At the transition-state theory on optB88-vdW//r2SCAN+rVV10 (no better than guessing on published processes) level, the initial uptake of (cyclopentadienyl)trimethoxohafnium with no inhibitor on bare TiN(100) versus amorphous SiO2 with 4.1 OH per nm² (precursor at 10 Pa) (remark: r2SCAN+rVV10 missed its lab check on sticking probabilities; first steps on ideal surfaces, not a film's selectivity; one patch of a glass that a learned potential made; the slab has a lower form; this approach missed its lab check on selectivity; uptake on TiN(100) may be too high) shows a log10 of the uptake rate on TiN(100) over that on SiO2 (150 °C) of 0.0, a log10 of the uptake rate on TiN(100) over that on SiO2 (250 °C) of 0.0 and a log10 of the uptake rate on TiN(100) over that on SiO2 (350 °C) of 0.1.